1. chlorine-covered α-cristobalite SiO2(101) at 4.9 Cl atoms/nm², etch step (*O)3SiCl + HF(g) + H2O(g) → (*O)3SiF + HCl(g) + H2O(g) (HF replacing Cl, with H2O as the proton's relay), supercell cross-section 1.63 nm²: HSE06-D3(BJ)//r2SCAN+rVV10 with a ωB97M-V cluster correction (remark: r2SCAN+rVV10 missed its lab check on barriers; a higher saddle may lie on the way) forward barrier from the adsorbed state 0.88 eV, relative TS energy (separated reactants = 0) 0.17 eV, transition-state energy relative to the adsorbed products 1.19 eV